1. MgZn2Se3 (Cc): HSE computed bandgap 2.8 eV
2. NaPaO₃ (Pm-3m): r2SCAN+rVV10 cell volume per atom 16 A^3/atom
3. Cd₂SnSiAs₄ (I-4): r2SCAN+rVV10 theoretical density 5.41 g cm⁻³, E_coh per atom 3.08 eV per atom
4. Li₄CuAgGe₂ (I-42d): r2SCAN+rVV10 bulk modulus B 65 GPa
5. Sr₂ReN₃ (Cmce), (100)-oriented surface: r²SCAN WF 2.5 eV
6. Dy₃TeSe₂ (Immm): r2SCAN+rVV10 heat of formation -1.9 eV per atom
7. Sr23CuSn4O32 (P2/m): r2SCANh (remark: the magnetic order is undecided) highest magnetic moment on any atom 0.68 μB, magnetisation μ0M 0.01 T
8. Bi₈Ir₇SbO₃₂ (P1): r2SCANh cell volume per atom 13 A^3/atom
9. witherite (BaCO₃): an estimate of Ce³⁺'s light (r2SCAN+U ΔSCF and a learned potential's force constants, scaled to measurement) estimated Ce³⁺ 5d→4f emission energy 3.36 eV
10. InTe2Se (P21/m), (10-1) surface: r2SCAN+rVV10 WF 5.4 eV
11. delafossite AgInO₂ (R-3m), (01-12)-oriented surface: HSE06, as a correction to r2SCAN+rVV10 HSE06-calculated ionization energy (IE) 6.24 eV, hybrid-functional (HSE06) electron affinity at the most stable facet 4.54 eV
12. PbSe (Cmcm): r²SCAN r2SCAN electronic dielectric constant 15.14; vs experiment: PbSe (Fm-3m): electronic permittivity 22.9 (298 K)
13. Cu3Au-type TaIr₃: r²SCAN G-modulus 230 GPa, E 567 GPa
14. Ba₂NbO₄ (I4/mmm): r²SCAN total magnetic moment per atom 0.0 μB per atom
15. gamma2-Mn₅Al₈ (R3m): r²SCAN lowest formation energy of an AB + BA antisite defect pair -1.41 eV
16. RbLi2PTe4 (I-42m): r2SCAN+rVV10 theoretical density 4.16 g cm⁻³, E_compound − E_competing phases 69 meV/atom, E_coh per atom 2.86 eV per atom
17. Cu₂ZnGeTe₃S (P1): HSE computed direct band gap 0.94 eV, computed band-gap energy (incl. SOC) 0.59 eV
18. Hg₂₄Zn₇PdSe₃₂ (C2): r²SCAN theoretical density 7.41 g cm⁻³, E_compound − E_competing phases 32 meV/atom, E_coh per atom 2.03 eV per atom, N(EF) 0.02 per eV per atom
19. CsLaCdTe₃ (Cmcm): r2SCAN+rVV10 theoretical density 5.40 g cm⁻³, E_compound − E_competing phases -20 meV/atom, E_coh per atom 3.68 eV per atom; vs experiment: density 5.404 g/cm³ (orthorhombic, calculated from X-ray cell)
20. CaSb₂Te₄ (R-3m), elements: metals: r2SCAN+rVV10 lowest formation energy of an AB + BA antisite defect pair -0.01 eV
21. Bi₂MoO₆ (Aea2), As-for-Bi substitution: the study of a defect in HSE06 (with r2SCAN's lattice and size correction) donor level below the CBM (HSE06) 1.88 eV, EA − E_VBM of the defect (HSE06) 3.02 eV, HSE06 ionization energy of the deepest defect level, measured from the nearer band edge 1.51 eV
22. La₈P₄Se₃ (C2/m): r2SCAN+rVV10 G-modulus 39 GPa, E 98 GPa
23. Ba₁₆PO₁₅ (Im-3m): r2SCAN0 heat of formation -2.6 eV per atom
24. V₅Mo₄Al (P4/mmm): r2SCAN+rVV10 particle elongation (Gibbs–Wulff construction) 1, equilibrium morphology flatness 1.22, weighted surface energy γ̄ (Wulff shape) 2.903 J m-2, E_f of a 5 nm nanoparticle 0.176 eV per atom, Wulff crystal sphericity 0.94